Simulation summary

With r²SCAN, we obtain for Sr<sub>3</sub>CaIr<sub>2</sub>O<sub>9</sub> [P2<sub>1</sub>/c] (remark: without LO-TO splitting) a top optical phonon of 767 cm-1.

Calculations on Zr<sub>4</sub>Fe<sub>4</sub>Si<sub>7</sub> [I4/mmm] with r²SCAN (remark: without LO-TO splitting) yield a top optical phonon of 454 cm-1.

Calculations on Ba2LaWO6 [C2/m] with r2SCAN+U (remark: without LO-TO splitting) yield a top optical phonon of 781 cm-1.

With r²SCAN, we obtain for (NH<sub>4</sub>)<sub>2</sub>In<sub>2</sub>B<sub>2</sub>P<sub>4</sub>O<sub>16</sub>(OH)<sub>2</sub> [P-1] (remark: without LO-TO splitting) a top optical phonon of 3612 cm-1.